Simulation summary

Crystal  Space group  Case  Functional  Remark  Result
ZrCuAl  P-62m  (10-10) surface, 22.7 Å film  HSE06  -  density of states within about 0.2 eV of the Fermi level 0.453 states/eV per atom
La2NiAu2  C2/m  (010) slab, d_slab = 8.0 Å  PBEsol  -  density of states within about 0.2 eV of the Fermi level 0.707 states/eV per atom
Cu3Sn  Pm-3m  (111) slab, d_slab = 6.6 Å  r²SCAN  doubtful  density of states within about 0.2 eV of the Fermi level 0.303 states/eV per atom
Ti4NbGa3  I4/mcm  (101) surface, 6.7 Å film  r²SCAN  -  density of states within about 0.2 eV of the Fermi level 0.815 states/eV per atom; spin polarisation near the Fermi level 5.39 %; largest spin moment on one atom 1.102 μB
Ta4MoCr  P4/mmm  (110) surface, 11.2 Å film  HSE03  -  density of states within about 0.2 eV of the Fermi level 0.666 states/eV per atom
Ti3Ta  Imm2  (100) surface, 5.6 Å film  r2SCAN+D3(BJ)-ATM+SOC  -  density of states within about 0.2 eV of the Fermi level 1.407 states/eV per atom
tantalum ditelluride (TaTe2)  R3m  -  HSE03+SOC  -  density of states within about 0.2 eV of the Fermi level 0.581 states/eV per atom; mean Fermi velocity 3.572 10⁵ m/s
Sc3PdAg2  P4/mmm  -  r2SCAN-L  -  density of states within about 0.2 eV of the Fermi level 0.805 states/eV per atom
Ir7Rh3  C2/m  -  r2SCAN+SOC  -  density of states within about 0.2 eV of the Fermi level 0.970 states/eV per atom
Nb4WSi3  I4/mcm  (101) slab, d_slab = 6.7 Å  r²SCAN  -  density of states within about 0.2 eV of the Fermi level 0.602 states/eV per atom
Ti2Au2C  R-3m  (11-20) slab, d_slab = 10.6 Å  HISS  -  density of states within about 0.2 eV of the Fermi level 0.477 states/eV per atom
CaRhBi2  P4/nmm  (100) slab, d_slab = 6.8 Å  HSE06  -  density of states within about 0.2 eV of the Fermi level 0.327 states/eV per atom
Ta8Nb5  P-1  (100) slab, d_slab = 5.2 Å  HSE06  -  density of states within about 0.2 eV of the Fermi level 0.878 states/eV per atom
Ni2Cu  I41/amd  (001) surface, 20.9 Å film  r²SCAN  -  density of states within about 0.2 eV of the Fermi level 0.907 states/eV per atom; spin polarisation near the Fermi level -64.66 %; largest spin moment on one atom 0.706 μB
HfCu2Si2  I4/mmm  -  r2SCAN+SOC  -  density of states within about 0.2 eV of the Fermi level 0.212 states/eV per atom
Zn2Al3  P-3m1  (10-10) slab, d_slab = 9.7 Å  HSE06  doubtful  density of states within about 0.2 eV of the Fermi level 0.317 states/eV per atom